{"formula": "ZnO(101̄0) (wurtzite, clean surface)", "case": "surface O atom (bonded to 4 Zn; 0.1 Å below the adsorbate-free surface's top heavy atom) beside the adsorbed product of the step WF6 → WF5* + F*, coverage 0.75 per nm²", "xc": "r2SCAN+rVV10", "remark": "the product may have lower forms", "shortest O-Zn bond distance [angstrom]": 1.90, "distance from O to its farthest bonded Zn neighbor [angstrom]": 2.12}